According to DFT (r2SCAN), Ba3LaIrO6 [R-3c] has a principal component of the electric field gradient at the barium site of -12.0 ×10²¹ V/m², a quadrupole asymmetry parameter for barium of 0.99, a size of the Ba NMR quadrupolar coupling C_Q of 68.2 MHz, a highest nuclear quadrupole resonance frequency of barium of 39.3 MHz, a principal component of the electric field gradient at the lanthanum site of -39.2 ×10²¹ V/m² and a quadrupole asymmetry parameter for lanthanum of 0.00.
According to r²SCAN+rVV10, monoclinic PuLiKCl5 [C2/c] has an electron density-of-states effective mass of 13 m₀, an effective density of states for electrons at room temperature of 1.2e+21 cm⁻³, an energy distance to the next-lowest conduction band with the same spin orientation of 0.00 eV, an opposite-spin CB edge relative to the overall CB minimum of 1.61 eV, a valence-band density-of-states effective mass of 26 m₀ and a hole effective density of states (Nv) at room temperature of 3.4e+21 cm⁻³.
According to r²SCAN+rVV10, monoclinic dithionitronium hexafluoroarsenate [C2/m] has a 3p-projected electron count per S site in the occupied bands of 3.3, a normalized first moment of the occupied S 3p projected density of states about the VBM of -2.38 eV, a 2p-projected electron count per F site in the occupied bands of 5.6 and a normalized first moment of the occupied F 2p projected density of states about the VBM of -3.24 eV.
At the DFT (r2SCAN) level, the 99Ru Mössbauer spectrum of Cr2NiRu [P4/mmm] shows a Ru IS vs. Ru metal of 0.10 mm/s, an electric quadrupole interaction parameter eQV_zz for ruthenium of 0.18 mm/s, a principal component of the electric field gradient at the ruthenium site of 2.32 ×10²¹ V/m² and a quadrupole asymmetry parameter for ruthenium of 0.00.
According to r²SCAN+rVV10, tetragonal MgYbK2As2 [P-4m2] has a principal component of the electric field gradient at the potassium site of 0.42 ×10²¹ V/m², a quadrupole asymmetry parameter for potassium of 0.33, a size of the K NMR quadrupolar coupling C_Q of 0.614 MHz, a highest nuclear quadrupole resonance frequency of potassium of 0.313 MHz, a principal component of the electric field gradient at the magnesium site of 0.97 ×10²¹ V/m² and a quadrupole asymmetry parameter for magnesium of 0.00.
At the DFT (r2SCAN) level, monoclinic lithium hexafluorozirconate [C2/c] shows a size of the Zr NMR quadrupolar coupling C_Q of 38.9 MHz and a highest nuclear quadrupole resonance frequency of zirconium of 11.3 MHz.
According to r²SCAN+rVV10 shifted to the HSE06 gap, trigonal ScPbTlCl6 [P-31c] has an energy at which direct absorption first reaches 1 per micrometre of 4.55 eV, a theoretical energy difference ΔE (absorption onset minus band gap) of 0.07 eV, an energy at which direct absorption first reaches 10 per micrometre of 4.73 eV, a direct absorption coefficient at 589 nm of 0.00 per μm and an ideal solar cell efficiency for a 0.5 μm thick absorber with direct absorption only of 0.0 %.
At the r²SCAN+U level, orthorhombic Fe10OF19 [Amm2] shows a 3d-projected electron count per Fe site in the occupied bands of 6.1, a normalized first moment of the occupied Fe 3d projected density of states about the VBM of -3.83 eV, a 2p-projected electron count per O site in the occupied bands of 5.2, a normalized first moment of the occupied O 2p projected density of states about the VBM of -3.91 eV, a 2p-projected electron count per F site in the occupied bands of 5.7 and a normalized first moment of the occupied F 2p projected density of states about the VBM of -5.79 eV.
According to DFT (r2SCAN), orthorhombic CoSmSi2 [Cmcm] has a volume-normalised absorption cross-section of a small spherical particle in water over 400–700 nm of 16 μm²/μm³ and a volume-normalised absorption cross-section of a small spherical particle in water over 700–1350 nm of 8.2 μm²/μm³.
At the DFT (r2SCAN) level, trigonal Rh3MgSc2 [P-3m1] shows a ⟨q_Bader⟩(Sc) of 1.57 e, a ⟨q_Bader⟩(Mg) of 1.57 e and a ⟨q_Bader⟩(Rh) of -1.57 e.
At the DFT (r2SCAN) level, tetragonal InPdTi2 [P4/mmm] shows a N_3d(E_F) of Ti in states/(eV·Ti atom) of 0.85, a N_4d(E_F) of Pd in states/(eV·Pd atom) of 0.25, a N_5s(E_F) of In in states/(eV·In atom) of 0.014 and a N_5p(E_F) of In in states/(eV·In atom) of 0.30.
At the DFT (r2SCAN) level, ScMnRu2 [P4/mmm] shows a size of the Mn NMR quadrupolar coupling C_Q of 0.955 MHz, a highest nuclear quadrupole resonance frequency of manganese of 0.287 MHz, a principal component of the electric field gradient at the ruthenium site of -2.20 ×10²¹ V/m², a quadrupole asymmetry parameter for ruthenium of 0.84, a size of the Ru NMR quadrupolar coupling C_Q of 24.5 MHz and a highest nuclear quadrupole resonance frequency of ruthenium of 6.65 MHz.
At the DFT (r2SCAN) level, tetragonal PdFeY2C [P4/mmm] shows a real part of the relative permittivity at 633 nm of 1.4 and an imaginary part of the dielectric constant at a wavelength of 633 nm of 17.
At the DFT (r2SCAN) level, orthorhombic BiIn6Mg5 [Immm] shows a reflectance (λ = 450 nm) of 84 %, a reflectance (λ = 550 nm) of 85 %, a reflectance (λ = 633 nm) of 85 % and a reflectance (λ = 650 nm) of 85 %.
According to hybrid DFT (HSE06), monoclinic Co2Ag4F9 [C2/c] has a theoretical band gap E_g of 0.29 eV.
According to DFT (r2SCAN), Cu2AuIn [Pmmn] has a principal component of the electric field gradient at the copper site of 1.18 ×10²¹ V/m², a quadrupole asymmetry parameter for copper of 0.69, a size of the Cu NMR quadrupolar coupling C_Q of 6.29 MHz, a highest nuclear quadrupole resonance frequency of copper of 3.39 MHz, a principal component of the electric field gradient at the indium site of -1.26 ×10²¹ V/m² and a quadrupole asymmetry parameter for indium of 0.27.